DFT results

With r2SCAN+rVV10, we obtain for an F atom (bonded to 2 Mo of the surface; one of 2 alike) of reacted SF6 (split into F3S (on O) and 3 × F (on Mo)) on Mo(110), with half a layer of O in threefold hollows (2×1) (coverage 0.89 per nm²) (remark: other products may be lower) a minimum adsorbate–substrate bond length d(F–Mo) of 2.06 angstrom, a longest F–Mo bond length to the surface of 2.15 angstrom and a z coordinate relative to the highest non-hydrogen atom of the slab without adsorbate of 0.5 angstrom. With CCSD(T)//ωB97X-D3(BJ), we obtain for the gas-phase dissociative electron attachment e⁻ + i-Si4H10 → Si(SiH3)3⁻ + H (remark: not checked against measurements) a thermodynamic threshold energy at 0 K of 1.11 eV. Calculations on cleavage on the (010) plane of TiSi2 (Fddd) (C54 structure, axes b < a < c, cut between atomic planes 1.20 Å apart, with Ti and Si outermost on both sides) with r²SCAN yield a rigid decohesion energy at an opening of 1.4 Å of 3.457 J m-2, a rigid decohesion energy at an opening of 1.9 Å of 3.991 J m-2, a rigid decohesion energy at an opening of 2.6 Å of 4.336 J m-2, a rigid decohesion energy at an opening of 3.6 Å of 4.513 J m-2 and an ideal work of separation (rigid, fully separated) of 4.584 J m-2. With r2SCAN+rVV10//rev-vdW-DF2, we obtain for CH2CH2I adsorbed on Ni(111) (remark: the same calculation in rev-vdW-DF2 missed its lab check; some starts fell apart, so it may be short-lived) a formation energy referenced to gas-phase CH4, HI and H2 of 1.46 eV. Calculations on perovskite BaTiO3 with 1 Ti replaced by Hf in a supercell of 8 formula units (R3m phase, no external stress, a ≤ b ≤ c in pseudocubic notation) with LDA (remark: the same calculation in r2SCAN+rVV10 missed its lab check; the cell is polar, so this may be a frozen ferroelectric's response) yield a soft-mode frequency (E ∥ a) of 168 cm⁻¹, a wavenumber of the soft transverse optical phonon polarised along b of 168 cm⁻¹, a frequency of the soft mode polarized along c of 168 cm⁻¹, a Δε_soft/ε_ion along a of 0.29, a ratio of the soft-mode dielectric strength to the ionic permittivity along b of 0.29 and a soft-mode fraction of the ionic dielectric constant along c of 0.29. Calculations on the gas-phase reaction TaCl4(O2CH) → TaHCl4 + CO2 with transition-state theory on ωB97M-V//PBE0-D3(BJ) (remark: not checked against measurements) yield a log10 of the first-order rate coefficient at the high-pressure limit, in s⁻¹, at 200 °C of -2.9, a log10 of the first-order rate coefficient at the high-pressure limit, in s⁻¹, at 300 °C of -0.1 and a log10 of the first-order rate coefficient at the high-pressure limit, in s⁻¹, at 400 °C of 2.0. Calculations on the etch step (*O)2SiF2 + H(g) → (*O)SiHF2 + *O• (H• breaking the Si-O back bond, from the Si side; once the site has reacted with 1 HF) on α-cristobalite SiO2(101) with 4.9 single silanols per nm² (1.63 nm² cell) with HSE06-D3(BJ)//r2SCAN+rVV10 with a CCSD(T) cluster correction (remark: this method missed its lab check on barriers; semilocal DFT tends to lower or remove radicals' barriers) yield an energy barrier from the adsorbed state of 2.92 eV, an energy of the TS referenced to the separated reactants of 2.89 eV, an E_a,rev of 0.93 eV and a maximum energy climb along the reaction path, from any state to a later one of 2.92 eV. With DD-r2SCAN, we obtain for Re on Hf's site in monoclinic HfO2 (P21/c) (net spin 1 μB at charge -2 and 0 μB at charge -3, in a metastable form at charge -2) (remark: one charge is never the lowest (negative U)) a (-3/-2) charge transition level above the VBM of 5.40 eV and a (-3/-2) charge transition level below the CBM of 1.18 eV. With ωB97M-V//ωB97X-D3(BJ), we obtain for the reactant complex of the gas-phase reaction Hf(MeCp)2(CH3)2 + HOSiH2OSiH2OH → Hf(OSiH2OSiH2OH)(MeCp)2(CH3) + CH4 (singlet; second reactant: a molecular model of a pair of neighbouring silanols; surface modeled: silica) (remark: not checked against measurements) a relative enthalpy ΔH at 298 K (isolated reactants taken as zero) of -30.4 kJ/mol. Calculations on the reaction [C4H9S]* + Hf(NMe2)4 → NMe2* + [C4H9S]Hf(NMe2)3 (Hf(NMe2)4 = tetrakis(dimethylamido)hafnium) at a full inhibitor layer of butanethiol (bound by BuSH + OH* → C4H9S* + H2O; 5.7 per nm²) on w-CoO(0001) with a bridging OH density of 5.7 × 10¹⁴ cm⁻² (Co native oxide model) (1.40 nm² surface unit cell, gas-phase pressure of 10 Pa) with transition-state theory on optB88-vdW//r2SCAN+rVV10 (remark: not checked against measurements; from a constrained structure, not a true saddle; the final products' energy is unknown; this method nearly closes the oxide's gap; with estimated vibrations) yield a log10 of net reaction events per site per second at 150 °C, disregarding competing reactions of -98.3, a log10 of net reaction events per site per second at 250 °C, disregarding competing reactions of -80.5 and a log10 of net reaction events per site per second at 350 °C, disregarding competing reactions of -68.4. Calculations on an O atom (bonded to 1 In, 1 Ga and 1 Zn; to 2 In, 1 Ga and 1 Zn without the defect; 3.52 Å from the defect) at interstitial H (charge -1; as a hydroxyl; nearest metals Ga at 2.3 Å, In at 2.6 Å, Zn at 3.0 Å, Ga at 3.1 Å and In at 3.1 Å) in low-density a-InGaZnO4 (ρ = 4.75 g/cm³) with LAK on r2SCAN geometries (remark: such values missed their lab check; a learned potential made the glass; metals trap two of the electrons, and in HSE06 such forms are almost never as stable as charge +1) yield a ¹⁷O NMR quadrupolar coupling parameter C_Q of 4.57 MHz. With PBE0-D3(BJ) on r2SCAN+rVV10 geometries, we obtain for the reaction P=O + NH3 → P(NH2)-OH of one molecule with one P=O bond in phosphosilicate glass with one P to eight Si (modelled as Si32P4O74) (mean over 3 typical bonds) (remark: barely checked against measurements; the glass is a bond-switching model; probably about 0.2 eV too low, to judge by coupled cluster on molecules; at some sites it includes the molecule's move from another atom, where it may react more easily) a transition-state energy above the molecule's lowest state beside the bond of 1.88 eV. Calculations on the reaction Al(EtCp)Cl* → AlCl* + (EtCp)* on Al/Ni-terminated NiAl(110) with optB88-vdW//rev-vdW-DF2 (remark: this method puts whole depositions too far uphill) yield a reaction energy E_rxn, non-interacting separate adsorbates of 0.46 eV. Calculations on orthorhombic SrIrIn4 (Pmma) (crystal structure from r²SCAN, cell edges b, c, a in order of increasing length) with LAK yield a G/A (ballistic) across (111) of 0.282 ×10¹⁵ S/m². Calculations on Pbcn Hf0.5Zr0.5O2 doped with W on 12.5% of cation sites, charge-compensated by vacancies on 6.25% of cation sites (σ = 0, single SQS configuration, Zr14Hf12W4O64) with r2SCAN+rVV10 yield an effective coordination number of tungsten of 5.4, an average first-shell bond length of W of 1.892 angstrom, an effective coordination number of hafnium of 6.0, an average first-shell bond length of Hf of 2.095 angstrom, an effective coordination number of zirconium of 6.1 and an average first-shell bond length of Zr of 2.125 angstrom. With HSE06 on r2SCAN geometries, we obtain for a Zn atom (bonded to 4 O at 1.93 to 2.01 Å) (the higher in coupling of 2 such) in amorphous indium-zinc oxide (1:1 In:Zn) (quenched sample no. 2, free of defects) (remark: such values missed their lab check; a learned potential made the glass) a zinc-67 quadrupolar coupling C_Q of 19.7 MHz.